Calculated properties

| Compound | Symmetry | Functional | Remark | Result |
|---|---|---|---|---|
| defect chalcopyrite ZnIn2Se4 | - | r2SCAN | - | shear modulus (VRH average) 19.30 GPa; Young's modulus E in the Hill approximation 48.94 GPa; second-order elastic constant C11 49.66 GPa; second-order elastic constant C12 29.37 GPa; second-order elastic constant C13 26.61 GPa; second-order elastic constant C33 51.85 GPa |
| monoclinic Ba3SrZr4O12 | Pm, #6 | SevenNet-l3i5 (machine-learned potential) | - | shear modulus (VRH average) 77.70 GPa; Young's modulus E in the Hill approximation 197.2 GPa; maximum zone-centre vibrational frequency of the computational cell 776.5 1/cm; formation energy referenced to the Pnma phases of SrZrO3 and BaZrO3 9.027 meV atom⁻¹; Poisson's ratio (Voigt–Reuss–Hill average) 0.269; polycrystalline longitudinal sound velocity 6.514 km/s |
| orthorhombic CoPtSi2 | Pmc21, #26 | PET-OMat-S (machine-learned potential) | - | shear modulus (VRH average) 82.73 GPa; Young's modulus E in the Hill approximation 215.6 GPa |
| monoclinic SnGeS2Se2 | Pm, #6 | PBE+D3(BJ) | - | shear modulus (VRH average) 22.02 GPa; Young's modulus E in the Hill approximation 55.26 GPa; Poisson's ratio (Voigt–Reuss–Hill average) 0.255 |
| Ga4Al2SbAs5 | Cm | PET-OMAD-S (machine-learned potential) | - | shear modulus (VRH average) 35.55 GPa; Young's modulus E in the Hill approximation 89.35 GPa; maximum zone-centre vibrational frequency of the computational cell 361.5 1/cm; formation energy referenced to the Cm phases of Ga2AlSb3 and Ga2AlAs3 11.84 meV atom⁻¹ |
| monoclinic ZrTiP2Cl2 | Pm, #6 | rVV10 | - | shear modulus (VRH average) 19.00 GPa; Young's modulus E in the Hill approximation 47.81 GPa; Poisson's ratio (Voigt–Reuss–Hill average) 0.258 |
| trigonal MgCd2Zn3Se6 | P31m, #157 | PET-OMat-S (machine-learned potential) | - | shear modulus (VRH average) 19.44 GPa; Young's modulus E in the Hill approximation 51.47 GPa; maximum zone-centre vibrational frequency of the computational cell 283.9 1/cm; formation energy referenced to the P3m1 phases of MgZnSe2 and CdZnSe2 -0.614 meV atom⁻¹ |
| orthorhombic BaPbZr2O6 | Pmm2, #25 | SevenNet-0 (machine-learned potential) | - | shear modulus (VRH average) 62.38 GPa; Young's modulus E in the Hill approximation 160.9 GPa; Poisson's ratio (Voigt–Reuss–Hill average) 0.290 |
| triclinic TeSe8 | P1, #1 | SevenNet-l3i5+D3(BJ) (machine-learned potential) | doubtful: it relaxed to a cell whose proportions differ from the given one's by over 8% | shear modulus (VRH average) 9.99 GPa; Young's modulus E in the Hill approximation 27.00 GPa; maximum zone-centre vibrational frequency of the computational cell 226.9 1/cm; enthalpy of mixing ΔH_mix with respect to pure P3121 tellurium and P3121 selenium -8.005 meV atom⁻¹; Poisson's ratio (Voigt–Reuss–Hill average) 0.351; polycrystalline longitudinal sound velocity 2.842 km/s |
| LaYCl6 | P-6 | PBE | - | shear modulus (VRH average) 17.10 GPa; Young's modulus E in the Hill approximation 44.04 GPa; maximum zone-centre vibrational frequency of the computational cell 253.0 1/cm; Poisson's ratio (Voigt–Reuss–Hill average) 0.288; polycrystalline longitudinal sound velocity 4.024 km/s; isotropic aggregate VS 2.197 km/s |
| rhombohedral Mg2TiSnO6 | R3, #146 | rigid-ion Morse (force field) | - | shear modulus (VRH average) 73.76 GPa; Young's modulus E in the Hill approximation 191.1 GPa; maximum zone-centre vibrational frequency of the computational cell 772.4 1/cm; formation energy referenced to the R-3 phases of MgSnO3 and MgTiO3 1.548 meV atom⁻¹; Poisson's ratio (Voigt–Reuss–Hill average) 0.296; polycrystalline longitudinal sound velocity 7.358 km/s |
| NaLi5CdCl8 | Immm | SevenNet-0+D3(BJ) (machine-learned potential) | - | shear modulus (VRH average) 19.34 GPa; Young's modulus E in the Hill approximation 48.95 GPa; maximum zone-centre vibrational frequency of the computational cell 342.2 1/cm; formation energy referenced to the Fm-3m phases of Na6CdCl8 and Li6CdCl8 9.735 meV atom⁻¹; Poisson's ratio (Voigt–Reuss–Hill average) 0.265; polycrystalline longitudinal sound velocity 4.726 km/s |
| monoclinic PdPt3Ge2Si2 | Pm, #6 | PET-MAD-S 1.6 (machine-learned potential) | - | shear modulus (VRH average) 57.83 GPa; Young's modulus E in the Hill approximation 154.0 GPa; maximum zone-centre vibrational frequency of the computational cell 360.2 1/cm; formation energy referenced to the Pmc21 phases of Pt2GeSi and Pd2GeSi -5.489 meV atom⁻¹ |
| Mn2AgAl | P4/mmm | PBE | not the ground state; doubtful | shear modulus (VRH average) 52.84 GPa; Young's modulus E in the Hill approximation 131.6 GPa; second-order elastic constant C11 156.5 GPa; second-order elastic constant C12 34.40 GPa; second-order elastic constant C13 66.25 GPa; second-order elastic constant C33 129.3 GPa |
| trigonal CaPb3I8 | P-3m1, #164 | PET-MAD-S 1.6+D3(BJ) (machine-learned potential) | - | shear modulus (VRH average) 6.37 GPa; Young's modulus E in the Hill approximation 16.40 GPa; second-order elastic constant C11 28.95 GPa; second-order elastic constant C12 8.16 GPa; second-order elastic constant C13 8.16 GPa; second-order elastic constant C33 14.90 GPa |
| trigonal MnFe2Co | P3m1, #156 | PET-OMat-S (machine-learned potential) | - | shear modulus (VRH average) 129.2 GPa; Young's modulus E in the Hill approximation 288.1 GPa; second-order elastic constant C11 294.9 GPa; second-order elastic constant C12 32.37 GPa; second-order elastic constant C13 26.55 GPa; second-order elastic constant C33 368.0 GPa |